| crystal | space group | theory | result |
|---|---|---|---|
| Ni3Pd5Se8 | #12 | r²SCAN | density of states within about 0.4 eV of the Fermi level 0.585 states/eV per atom; energy of mixing from PdSe and NiSe in the P63/mmc structure 14.91 meV/atom |
| VIrRh4 | Cmmm | optPBE-vdW | density of states within about 0.4 eV of the Fermi level 0.921 states/eV per atom |